First-principles data

Formula & Symmetry & System & Theory & Average volume per atom [Å^3/atom] \\
\hline
Ba$_{2}$CdGeO$_{5}$ & Pmm2 & pressure: 12 GPa & DFT (PBE) & 15.3 \\